Computed values

Compound; Space group; System; Functional; Result
PdAu2 intermetallic; C2/m, #12; under uniaxial strain of -3.6% in the [010] direction; HSE; density of states within about 0.2 eV of the Fermi level 0.229 states/eV per atom
copper gallium sulfide CuGa2S4; P-3m1, #164; -; DFT-LDA; density of states within about 0.2 eV of the Fermi level 0.380 states/eV per atom
BaZnCdGa2 intermetallic; Imm2, #44; -; DFT-LDA; density of states within about 0.2 eV of the Fermi level 0.399 states/eV per atom
SnSTe; R-3m, #166; -; HSE; density of states within about 0.2 eV of the Fermi level 0.179 states/eV per atom
Ta3VC4; Pm-3m; +1.6% uniaxial strain along [001]; r²SCAN; "density of states within about 0.2 eV of the Fermi level 0.443 states/eV per atom; energy relative to the unstrained cell 4.152 meV/atom; uniaxial stress, positive in tension 8.227 GPa"
lanthanum palladium copper silicide La2PdCuSi4; Amm2, #38; -; GGA-PBEsol; density of states within about 0.2 eV of the Fermi level 0.296 states/eV per atom
TiSnSSe3; Cm, #8; +2% (100) biaxial strain; r2SCAN+D3(BJ); "density of states within about 0.2 eV of the Fermi level 0.226 states/eV per atom; energy relative to the unstrained cell 5.371 meV/atom; mean in-plane stress, positive in tension 1.961 GPa"
BaSr4Y4 intermetallic; I4/mmm, #139; -; TM; density of states within about 0.2 eV of the Fermi level 1.924 states/eV per atom
Al3SbAs2; P-3m1, #164; -; GGA-PBEsol; "density of states within about 0.2 eV of the Fermi level 0.331 states/eV per atom; shear modulus (Hill average) 38.65 GPa; Young's modulus (Hill average) 99.71 GPa; elastic constant C11 130.4 GPa; elastic constant C12 54.75 GPa; elastic constant C13 53.69 GPa"
cobalt zinc silicide Co4ZnSi3; R3, #146; -; r²SCAN; "density of states within about 0.2 eV of the Fermi level 0.239 states/eV per atom; spin polarisation near the Fermi level -29.68 %; largest spin moment on one atom 0.684 μB"
vanadium ruthenium cobalt silicide VRuCoSi3; Pmm2, #25; -; r²SCAN; density of states within about 0.2 eV of the Fermi level 0.490 states/eV per atom
Ta5Mn4Ni intermetallic; P4/mmm, #123; +1% (001) biaxial strain; vdW-DF-C09; density of states within about 0.2 eV of the Fermi level 0.623 states/eV per atom
ordered Ta0.5Nb0.5Ir3; P-6m2, #187; +4.5% biaxial strain in (0001), no Poisson relaxation; DFT-LDA; density of states within about 0.2 eV of the Fermi level 0.459 states/eV per atom
strontium zinc silicide Sr3Zn4Si2; C2/m, #12; at a pressure of 3 GPa; OFR2; density of states within about 0.2 eV of the Fermi level 0.426 states/eV per atom
ZrPt7; Fm-3m; -; GGA-PBEsol; density of states within about 0.2 eV of the Fermi level 1.000 states/eV per atom
body-centered cubic Ta; -; -; rMS-RPBEl; "density of states within about 0.2 eV of the Fermi level 1.325 states/eV per atom; mean Fermi velocity 6.098 10⁵ m/s; energy relative to the Cccm structure -111.5 meV/atom"
ordered CaAl1.5Ga2.5; C222, #21; -; r²SCAN; density of states within about 0.2 eV of the Fermi level 0.227 states/eV per atom
strontium aluminum germanide Sr3Al2Ge2; Immm, #71; -; r²SCAN; density of states within about 0.2 eV of the Fermi level 0.256 states/eV per atom
AgSnAs; C2; -; GGA-PBEsol; density of states within about 0.2 eV of the Fermi level 0.335 states/eV per atom
In2CoNiSn2 intermetallic; R3m, #160; +0.8% (11-20) biaxial strain; GGA-PBEsol; "density of states within about 0.2 eV of the Fermi level 0.577 states/eV per atom; energy relative to the unstrained cell 1.140 meV/atom; mean in-plane stress, positive in tension 1.266 GPa"
cobalt silicide CoSi2; P6/mmm, #191; -; revTPSS; "density of states within about 0.2 eV of the Fermi level 0.929 states/eV per atom; mean Fermi velocity 3.796 10⁵ m/s"
Pt4Ni5; I4/mmm; -; optPBE-vdW; "density of states within about 0.2 eV of the Fermi level 1.667 states/eV per atom; spin polarisation near the Fermi level -48.07 %; largest spin moment on one atom 0.678 μB"
La6Co2Ni; P-31m; -; SOGGA; density of states within about 0.2 eV of the Fermi level 1.059 states/eV per atom
UZnGa intermetallic; P63/mmc, #194; -; HSE; "density of states within about 0.2 eV of the Fermi level 0.468 states/eV per atom; spin polarisation near the Fermi level -5.09 %; largest spin moment on one atom 2.438 μB"